Simulation summary

PET-OMAD-S (machine-learned potential) run on Sr2CdGaBi4 in I-4m2 (remark: without LO-TO splitting) finished: highest optical phonon frequency at Γ = 140 cm-1
PET-OMat-S (machine-learned potential) run on IrCo2Pt in C2/m (remark: without LO-TO splitting) finished: highest optical phonon frequency at Γ = 237 cm-1
MACE-MPA-0 (machine-learned potential) run on Mn2TiMoO7 in Cm (remark: without LO-TO splitting) finished: highest optical phonon frequency at Γ = 870 cm-1
PET-OMat-S (machine-learned potential) run on Cu2AsBr in P3m1 (remark: without LO-TO splitting) finished: highest optical phonon frequency at Γ = 263 cm-1